First-principles data

transition-state theory on optB88-vdW//r2SCAN+rVV10 predicts that the reaction Al(iBu)3 → Al(iBu)2* + iBu* (Al(iBu)3 = triisobutylaluminium) at a full inhibitor layer of butanethiol (bound by BuSH → C4H9S* + ½ H2; 5.7 per nm²) on bare Ru(0001) (1.57 nm² cell, gas at 10 Pa) (remark: not checked against measurements; a surface atom is drawn up, over an unknown barrier; from a constrained structure, not a true saddle; the top may be a constrained point on the way into the layer; with estimated vibrations) has a log10 of the rate constant of the reaction from the adsorbed state in s⁻¹ (250 °C) of -55.1.
transition-state theory on optB88-vdW//r2SCAN+rVV10 gives the reaction O-[C3H9Si]* + Cu(dmap)2 → O-Cu(dmap)* + [C3H9Si]dmap (Cu(dmap)2 = bis(1-dimethylamino-2-propoxo)copper) at a full inhibitor layer of (dimethylamino)trimethylsilane (bound by SiMe3(NMe2) + H* → SiC3H9* + C2H7N; 2.8 per nm²) on amorphous SiO2 with 4.1 OH per nm² (1.45 nm² cell, gas at 10 Pa) (remark: not checked against measurements; an unconfirmed saddle; crowded by its periodic images; one patch of a glass that a learned potential made; the slab has a lower form; with estimated vibrations) a log10 of the rate constant of the reaction from the adsorbed state in s⁻¹ (250 °C) of -14.0.
transition-state theory on rev-vdW-DF2//r2SCAN+rVV10 gives the reaction [C6H6N]* + Ir(MeCp)(chd) → MeCp* + [C6H6N]Ir(chd) (Ir(MeCp)(chd) = (1,3-cyclohexadiene)(methylcyclopentadienyl)iridium) at a full inhibitor layer of aniline (bound by aniline → C6H6N* + ½ H2; 5.4 per nm²) on pristine Cu(111) (at a gas pressure of 10 Pa, in a 1.48 nm² simulation cell) (remark: not checked against measurements; a surface atom is drawn up, over an unknown barrier; an inhibitor lifts off the surface, over an unknown barrier; from a constrained structure, not a true saddle; with estimated vibrations) a log10 of the rate constant of the reaction from the adsorbed state in s⁻¹ (250 °C) of -17.1.
transition-state theory on ωB97M-V//r2SCAN+rVV10 predicts that the reaction O-H* + HfCpCl3 → O-HfCl3* + CpH (HfCpCl3 = trichloro(cyclopentadienyl)hafnium) at a full inhibitor layer of butanethiol (bound by BuSH + OH* → C4H9S* + H2O; 3.3 per nm²), less one molecule per cell, on a-HfO2 with an OH site density of 6.7 sites/nm² (at a gas pressure of 10 Pa, in a 1.19 nm² simulation cell) (remark: not checked against measurements; one patch of a glass that a learned potential made; with estimated vibrations) has a log10 of the rate constant of the reaction from the adsorbed state in s⁻¹ (250 °C) of -4.3.
transition-state theory on optB88-vdW//r2SCAN+rVV10 predicts that the reaction [C7H5O2]* + Hf(NMe2)4 → NMe2* + [C7H5O2]Hf(NMe2)3* (Hf(NMe2)4 = tetrakis(dimethylamido)hafnium) at a full inhibitor layer of benzoic acid (bound by PhCOOH → C7H5O2* + ½ H2; 2.0 per nm²) on bare W(110) (1.48 nm² cell, gas at 10 Pa) (remark: not checked against measurements; with estimated vibrations) has a log10 of the rate constant of the reaction from the adsorbed state in s⁻¹ (250 °C) of -14.9.
transition-state theory on HSE06-D3(BJ)//r2SCAN+rVV10 predicts that the reaction O-H* + MoCl5 → O-MoCl4* + HCl at a full inhibitor layer of 1,2-ethanedithiol (bound by ethanedithiol + OH* → C2H5S2* + H2O; 2.7 per nm²) on a-Al2O3 with an OH site density of 7.2 sites/nm² (at a gas pressure of 10 Pa, in a 1.11 nm² simulation cell) (remark: not checked against measurements; an unconfirmed saddle; one patch of a glass that a learned potential made; the slab has a lower form; with estimated vibrations) has a log10 of the rate constant of the reaction from the adsorbed state in s⁻¹ (400 °C) of -1.7.